DFT results

Pd3In [Pm-3m], Cr substituting for In, 1 in 8 by PET-OMat-S (machine-learned potential) → substitution energy 1.7 eV
Co1 Cu2 La8 [C2/m], Cd_Cu defect, 1 in 6 by DFT (PBEsol) → substitution energy 0.0 eV
Ba3 Na1 O6 Ta1 [R-3c], Hf_Ta defect, 1 in 4 by r2SCAN meta-GGA (remark: doubtful) → substitution energy 1.6 eV
O7 Ta1 Y3 [P-1], P_O defect (site 1 of 7), 1 in 28 by r²SCAN+D3(BJ)-ATM (remark: doubtful: it includes the strain energy of another functional's geometry) → substitution energy 6.7 eV
Co1 Ta2 [I4/mcm], Li_Co defect, 1 in 8 by DFT (PBEsol) → substitution energy 2.6 eV
K2 Pb1 Se4 Zr1 [P2/m], Cl_Se defect (6-fold site), 1 in 16 by r2SCAN meta-GGA → substitution energy -0.5 eV
In4P2AsSb [Pmm2], Ge substituting for P (site 3 of 3), 1 in 8 by DFT (PBEsol) → substitution energy 1.0 eV
Al2 As3 In6 P5 [P1], Sn_P defect (site 3 of 5), 1 in 10 by DFT (PBEsol) → substitution energy 1.5 eV